r²SCAN ΔSCF on r²SCAN+rVV10 geometries run on bare Co(0001), O atom (bonded to C; one of 3 alike) of intact adsorbed Mo(CO)6, coverage 1.19 per nm² (remark: its lab check passed, but had no case like this; at best metastable, as a reacted form is lower; a charge-transfer final state, so the main line may lie higher) finished: binding energy of the O 1s photoemission line (zero at the Fermi level, calibrated using one measured line) = 532.46 eV
CCSD(T)//ωB97X-D3(BJ) run on F-loss channel forming CFBrI⁻ in DEA to gaseous CF₂BrI (remark: not checked against measurements) finished: thermochemical threshold at 0 K = 2.31 eV
HSE06 hybrid DFT run on monoclinic hafnium(IV) oxide (P2₁/c), V_O, 3-coordinate O site, mean O–Hf bond length 2.08 Å, spin-only moments 0 μB (charge +2) and 1 μB (charge +1) (remark: the host also self-traps holes; such barriers missed their lab check, and real ones can be far lower) finished: classical h⁺ capture barrier (CCD curve crossing, q_initial = +1) = 1.34 eV, hole capture barrier from Marcus theory (initial charge state +1) = 1.12 eV
PBE0-D3(BJ)/SMD//B3LYP-D4 with 12 explicit outer waters run on the aqueous half-reaction [SnCl2(OH)3(H2O)]⁻ + 2 H⁺ + 2 e⁻ ⇌ [SnCl2(OH)]⁻ + 3 H2O (remark: the method's mean absolute error on like measurements is 0.19 V) finished: standard electrode potential vs SHE = 0.30 V
r²SCAN + Boltzmann transport with a constant mean free path run on orthorhombic In₄Ni₂Lu₅ (Pbam), structure optimized with r2SCAN, axes chosen so that b > a > c (remark: this method missed its lab check; so anisotropic that a polycrystal's value can lie far from the mean) finished: initial slope dρ_H/dB of the ordinary Hall resistivity for B ∥ a at 295 K (negative if electron-like) = -2.44 ×10⁻¹⁰ m³/C, ordinary Hall coefficient R_0 at 295 K in a weak field parallel to b (negative for electron-like carriers) = 0.758 ×10⁻¹⁰ m³/C, weak-field ordinary Hall constant at 295 K for a c-axis field (positive if hole-like) = -8.48 ×10⁻¹⁰ m³/C, low-field ordinary Hall constant at 295 K, averaged over field directions (positive if hole-like) = -3.39 ×10⁻¹⁰ m³/C
transition-state theory on r²SCAN+rVV10 run on Si₄₄N₆₂H₂₆ supercell representing amorphous SiN:H with 20 at% H, reaction Si-N + H2S → Si-SH + H-N of one molecule with one Si-N bond, at one 1.79 Å bond picked for a low transition state, for a low product and as typical, with the attacked Si bonded to 1 H and 3 N, and the leaving N to 1 H and 2 Si at angles of 109° and 136° to the bond (remark: not checked against measurements; the glass is a bond-switching model; may be several orders of magnitude too high; no tunnelling or back reaction) finished: log10 of the first-order rate constant in s⁻¹ at 25 °C for a molecule adjacent to the bond = 10.7
PBE0-D3(BJ)/SMD//B3LYP-D4 run on rupture of the silicon–oxygen bond of the low-k organosilicate model compound Si(CH₃)(OH)₂-OSiH₃ by HF in an aqueous medium, with 3 extra explicit water molecules and 1 M etchant, via an associative route (remark: this method missed its lab check; the change with temperature is unreliable) finished: base-10 logarithm of the per-bond Eyring rate in s⁻¹ at 80 °C and an etchant concentration of 1 mol L⁻¹ = 0.4
ωB97M-V//ωB97X-D3(BJ) run on the gas-phase dissociation SnH(OH)3⁻ → SnH(OH)2⁻ + OH (remark: not checked against measurements) finished: E_diss at 0 K = 2.10 eV